Calculated properties

We ran EAM (force field) on tetragonal TaPt8 (No. 139) (-0.8% uniaxial strain along [100]) and found that its lowest q = 0 optical phonon frequency ν_opt (minus sign if imaginary) is 75.83 cm^-1.
We ran DFT-PBEsol on hexagonal ScAlCO (No. 186) (+1.6% uniaxial strain along [1-100]) and found that its lowest q = 0 optical phonon frequency ν_opt (minus sign if imaginary) is 122.1 cm^-1, its Tr(κL)/3 at 300 K is 22.32 W/mK, its lattice thermal conductivity κ⊥ (normal to c) at 300 K is 23.86 W/mK, its c-axis lattice thermal conductivity at 300 K is 19.24 W/mK and its directionally averaged lattice thermal conductivity at 300 K without isotope scattering is 22.33 W/mK.
We ran DFT-PBEsol on NaAlSe2 (R-3m) and found that its lowest q = 0 optical phonon frequency ν_opt (minus sign if imaginary) is 116.5 cm^-1, its mean electronic dielectric constant ε∞ is 6.519, its long-wavelength refractive index n∞ averaged over polarisation directions is 2.553 and its birefringence (ne − no) is -0.348.
We ran DFT (r2SCAN) on LaAgMo2O8 (I-4) (+1.5% biaxial strain in the (001) plane) and found that its lowest q = 0 optical phonon frequency ν_opt (minus sign if imaginary) is 70.81 cm^-1, its mean electronic dielectric constant ε∞ is 4.390, its long-wavelength refractive index n∞ averaged over polarisation directions is 2.095 and its birefringence (ne − no) is -0.030.